DFT results

At the PET-OMat-S (machine-learned potential) level, Cr12La [#139] shows a heat of formation of 0.26 eV/atom.
At the TM level, AgFe2S4 [#227] (remark: not the ground state; doubtful: it includes the strain energy of another functional's geometry) shows a heat of formation of -0.31 eV/atom.
According to DFT-PBEsol, ordered Mg0.25Hg0.25Zn0.5Te [#40] has a heat of formation of -0.41 eV/atom.
At the SCAN level, ordered Ba0.5Sr0.5TlI3 [#146] shows a heat of formation of -1.58 eV/atom.
According to PET-OMAD-S (machine-learned potential), TiPt3Au2 [Cmmm] has a heat of formation of -0.51 eV/atom.
At the DFT-PBEsol level, AgCuIrNi5 [#71] shows a heat of formation of 0.15 eV/atom.
At the hybrid DFT (HSE06) level, cesium hexafluorotantalate [#166] shows a heat of formation of -3.38 eV/atom.
At the MACE-MPA-0 (machine-learned potential) level, Ti3Pt3Si2Ge [P-6] shows a heat of formation of -0.88 eV/atom.
According to PET-OMat-S (machine-learned potential), In4PdPt [#123] has a heat of formation of -0.45 eV/atom.
At the TPSS level, Cu2HfHgS3Se [#8] (remark: doubtful: it includes the strain energy of another functional's geometry) shows a heat of formation of -0.52 eV/atom.
According to OFR2, Al4C6Ti3 [#166] (remark: doubtful: it includes the strain energy of another functional's geometry) has a heat of formation of -0.52 eV/atom.
At the RPA@r2SCAN level, Co2Ga2Sn [#164] (remark: doubtful: it includes the strain energy of another functional's geometry) shows a heat of formation of -0.11 eV/atom.
At the OFR2 level, Ag4Si3Sr2 [#119] (remark: doubtful: it includes the strain energy of another functional's geometry) shows a heat of formation of -0.27 eV/atom.
According to r2SCAN+SOC, Al2C2Ta [#71] has a heat of formation of 0.00 eV/atom.
At the DFT (r2SCAN) level, AuBiSn [#70] (remark: doubtful: it includes the strain energy of another functional's geometry) shows a heat of formation of 0.08 eV/atom.
According to MACE-MPA-0 (machine-learned potential), ordered Mg0.25Cd0.25Zn0.5O [#156] has a heat of formation of -1.74 eV/atom.